Simulation summary

Task: estimate the TASK result for hydrogen at an interstitial site near the junction of orthorhombic-phase Hf0.5Zr0.5O2(100) and amorphous SiO2 (4.0 Å into the orthorhombic Hf0.5Zr0.5O2 from interface 2, bonded to 1 O at charge +1, bonded to 2 Hf + 1 Zr at charge -1) (remark: one site in one model; a metastable level in HSE06; the H stays a proton, with its electrons on the stack's own atoms; the same calculation in HSE06 missed its lab check).
Answer: (+1/0) charge transition level above the VBM of orthorhombic Hf0.5Zr0.5O2 4.66 eV and (0/-1) charge transition level above the VBM of orthorhombic Hf0.5Zr0.5O2 2.43 eV